{"formula": "Fe2As2O7", "sg": "P2_1/c, monoclinic", "xc": "DFT-PBEsol", "density [g/cc]": 4.622, "average nearest-neighbor distance [Å]": 1.772, "unit-cell parameter a [Å]": 7.211, "b [Å]": 8.430, "unit cell dimension c [Å]": 10.05, "cell angle beta (conventional cell) [degrees]": 118.6}
{"formula": "Al4Mo3", "sg": "I4/mmm, tetragonal", "xc": "DFT-r2SCAN", "density [g/cc]": 6.172, "average nearest-neighbor distance [Å]": 2.684, "unit-cell parameter a [Å]": 3.207, "unit cell dimension c [Å]": 20.70, "avg. 1NN shell distance (Mo site) [Å]": 2.702}